{"formula": "ordered GaTe0.75Se0.25", "sg": "#156", "case": "+1.5% [0001]/[11-20] shear strain", "xc": "HSE06+D3", "remark": "without LO-TO splitting", "highest zone-center phonon [cm⁻¹]": 294}
{"formula": "ordered PbGe0.25Sn0.75", "sg": "#215", "xc": "PET-OMat-S (machine-learned potential)", "remark": "without LO-TO splitting", "highest zone-center phonon [cm⁻¹]": 157}
{"formula": "C3Ca3Se", "sg": "#187", "case": "uniaxial [0001] strain of -2.25%", "xc": "r2SCAN meta-GGA", "remark": "without LO-TO splitting", "highest zone-center phonon [cm⁻¹]": 1745}
{"formula": "SrMgAg2In2", "sg": "P-3m1", "case": "+4.5% shear strain between [1-100] and [0001]", "xc": "DFT (PBEsol)", "remark": "without LO-TO splitting", "highest zone-center phonon [cm⁻¹]": 199}
{"formula": "YZn2Zr", "sg": "#38", "xc": "PET-MAD-S 1.6 (machine-learned potential)", "remark": "without LO-TO splitting", "highest zone-center phonon [cm⁻¹]": 204}
{"formula": "NaCl-type CCr", "case": "+1.6% (110) biaxial strain, out-of-plane dimension fixed", "xc": "DFT (PBEsol)", "remark": "without LO-TO splitting", "highest zone-center phonon [cm⁻¹]": 475}
{"formula": "monoclinic HfO2", "sg": "P21/c", "case": "+2.25% shear strain between [001] and [010]", "xc": "DFT (PBEsol)", "remark": "without LO-TO splitting", "highest zone-center phonon [cm⁻¹]": 757, "measured": "unstrained HfO2 (monoclinic, P21/c): highest zone-centre phonon = 774 cm⁻¹ (highest Raman-active mode, Raman spectroscopy)"}
{"formula": "H2ILu", "sg": "#166", "xc": "rVV10", "remark": "without LO-TO splitting", "highest zone-center phonon [cm⁻¹]": 1190}